DFT results

HSE06-D3(BJ)//r2SCAN+rVV10 predicts that the reaction Hf* + TMEDA(g) → Hf(TMEDA)* (TMEDA = tetramethylethylenediamine) at a top Hf atom (originally bonded to 4 O and 3 Cl) on chlorinated monoclinic HfO2(-111), with 9.2 Cl per nm² (1.31 nm² cell) (remark: not checked against measurements; includes the strain of a crowded layer; may include a rearrangement of the surface) has a reaction energy of the ligand's uptake of -1.70 eV.
HSE06-D3(BJ)//r2SCAN+rVV10 gives the reaction Al* + F* + Ga(NMe2)3(g) → Al(NMe2)* + GaF(NMe2)2(g) at a top Al atom (originally bonded to 3 F and 3 O) on fluorinated α-Al2O3(0001), with 10.2 F per nm² (in a rebuilt form of the surface, 1.37 nm² cell) (remark: not checked against measurements; the starting site has a lower form; the surface has many rebuilt forms, and lower ones may exist) a reaction energy of the ligand's uptake of -0.76 eV.
HSE06-D3(BJ)//r2SCAN+rVV10 predicts that the reaction Al(acac)* + F* + Sn(acac)2(g) → Al(acac)2* + SnF(acac)(g) at the added Al atom (originally bonded to 5 F) on α-AlF₃(01-12) with an added AlF₃ monomer (1.92 nm^2 surface supercell) (remark: not checked against measurements; a state may be metastable) has a reaction energy of the ligand's uptake of -0.99 eV.
RPBE//r2SCAN+rVV10 predicts that the reaction HfH* + F* + H2(g) → HfH2* + HF(g) at a top Hf atom (originally bonded to already come out onto the surface, 6.3 Å from its site, and has 6 F) on fluorinated monoclinic HfO2(-111), with 18.3 F per nm² (in a rebuilt form of the surface, 1.31 nm² cell) (remark: not checked against measurements; the surface has many rebuilt forms, and lower ones may exist; the surface is metastable, as it has a lower form) has a reaction energy of the ligand's uptake of 1.56 eV.
HSE06-D3(BJ)//r2SCAN+rVV10 predicts that the reaction Ga(CH3)* + F* + Al(CH3)3(g) → Ga(CH3)2* + AlF(CH3)2(g) at a top Ga atom (originally bonded to 6 F) on six-coordinated surface site of GaF₃(01-12) (2.01 nm^2 surface supercell) (remark: not checked against measurements; a state may be metastable) has a reaction energy of the ligand's uptake of -0.40 eV.
ωB97M-V//r2SCAN+rVV10 gives the reaction Ga(acac)* + F* + Hacac(g) → Ga(acac)2* + HF(g) at a top Ga atom (originally bonded to 3 F and 2 O) on fluorinated β-Ga2O3(010), with 11.6 F per nm² (1.37 nm² cell) (remark: not checked against measurements; a state may be metastable; the surface is metastable, as it has a lower form) a reaction energy of the ligand's uptake of -0.36 eV.
HSE06-D3(BJ)//r2SCAN+rVV10 predicts that the reaction Hf(acnac)* + F* + Hacnac(g) → Hf(acnac)2* + HF(g) (acnac = 4-iminopent-2-en-2-olate) at a top Hf atom (originally bonded to 6 F) on (100) surface of HfF₄ (1.52 nm^2 surface supercell) (remark: not checked against measurements; a state may be metastable) has a reaction energy of the ligand's uptake of 0.48 eV.
r2SCAN+rVV10 gives the reaction SnCl* + F* + HCl(g) → SnCl2* + HF(g) at a top Sn atom (originally bonded to 5 O and 1 F) on fluorinated rutile SnO2(110), with 9.3 F per nm² (1.29 nm² cell) (remark: not checked against measurements; a state may be metastable; sensitive to the slab's thickness) a reaction energy of the ligand's uptake of 2.51 eV.
RPBE//r2SCAN+rVV10 gives the reaction Hf(NMe2)2* + F* + Ga(NMe2)3(g) → Hf(NMe2)3* + GaF(NMe2)2(g) at a top Hf atom (originally bonded to 6 F) on (100) surface of HfF₄ (1.52 nm^2 surface supercell) (remark: not checked against measurements; a state may be metastable) a reaction energy of the ligand's uptake of 1.92 eV.
RPBE//r2SCAN+rVV10 predicts that the reaction Zn(NMe2)* + F* + HNMe2(g) → Zn(NMe2)2* + HF(g) at a top Zn atom (originally bonded to 4 F and 1 O) on fluorinated (10-10)-oriented wurtzite ZnO, fluorine areal density 11.9×10¹⁴ cm⁻² (1.34 nm^2 surface supercell) (remark: not checked against measurements; the last uptake includes an O atom's return to its site; the surface is metastable, as it has a lower form) has a reaction energy of the ligand's uptake of 0.45 eV.
ωB97M-V//r2SCAN+rVV10 gives the reaction Si* + F* + Hhfac(g) → Si(hfac)* + HF(g) at a top Si atom (originally bonded to 3 O and 1 F) on α-cristobalite SiO2(101) with 4.9 F per nm² (1.63 nm² cell) (remark: not checked against measurements) a reaction energy of the ligand's uptake of 0.48 eV.
r2SCAN+rVV10 gives the reaction Ni* + PF3(g) → Ni(PF3)* at a top Ni atom (originally bonded to 5 Cl) on (10-14) surface of NiCl₂ (1.44 nm^2 surface supercell) (remark: not checked against measurements) a reaction energy of the ligand's uptake of -0.83 eV.